Simulation summary

Compound; Space group; System; Functional; Result
CdAl₂CSi; P3m1; at 3 GPa; DFT (r2SCAN); computed band gap 0.00 eV
shandite-type Pd₃Pb₂S₂; -; -; DFT (PBEsol); volume 20.1 Å³/atom
HfSiC2; P3m1; +2% uniaxial strain along [0001]; DFT (PBE); hole mass (harmonic mean over directions) 0.581 m_e
Ge₂CO₆; C222; -; DFT (PBE); computed smallest direct gap 3.222 eV